| formula | space group | theory | remark | excess enthalpy over a mechanical mixture of P42/mmc ZrH and P42/mmc ZrF [meV/atom] |
|---|---|---|---|---|
| Zr$_{4}$H$_{3}$F | I$\bar{4}$2m | DFT-LDA | doubtful: it includes the strain energy of another functional's geometry | -15.17 |